Compound  Space group  System  Method  Remark  Result
ScGaO3  R-3  Zn substituting for Sc, 1 in 8  MACE-MPA-0 (machine-learned potential)  -  substitution energy E_sub 6.03 eV
W2MoSi6(100) surface  C2/m  15.6 Å film  MACE-MPA-0 (machine-learned potential)  -  surface energy σ 2.22 J/m2
Ta2VC3  C2/c  -  r2SCAN+rVV10  -  electronic DOS in a window of about ±0.4 eV centered on the Fermi energy 0.420 states/eV per atom
CoCuAl  -  (100) surface slab, about 7 Å thick  DFT (PBE)  doubtful  electronic DOS in a window of about ±0.2 eV centered on the Fermi energy 0.979 states/eV per atom